{"formula": "Li2Lu2Pd2SnSi", "sg": "No. 160", "case": "same cell size and shape as Li2Lu2Pd2SiGe", "xc": "DFT-r2SCAN", "calculated band gap E_g [eV]": 0.58}
{"formula": "C3H20N4S10", "sg": "Fmm2", "xc": "r2SCAN+rVV10", "atomic volume [Å^3/atom]": 13.5}